Computed values

bare Ru(0001) versus methylated amorphous SiO2 (a model of SiOCH), with 2.8 Si-CH3 and 1.4 OH per nm², initial uptake of RuO4 after the inhibitor aniline (100 Pa; a layer with a one-molecule gap in each cell wherever it stays), precursor supplied at 10 Pa by transition-state theory on optB88-vdW//r2SCAN+rVV10 (no better than guessing on published processes) (remark: r2SCAN+rVV10 missed its lab check on sticking probabilities; first steps on ideal surfaces, not a film's selectivity; one patch of a glass that a learned potential made; the slab may have a lower form; this approach missed its lab check on selectivity; uptake on Ru(0001) may be too high; uptake on SiOCH is rough) => log10 of the uptake rate on Ru(0001) over that on SiOCH (150 °C) 12.0, log10 of the uptake rate on Ru(0001) over that on SiOCH (250 °C) 10.5, log10 of the uptake rate on Ru(0001) over that on SiOCH (350 °C) 9.5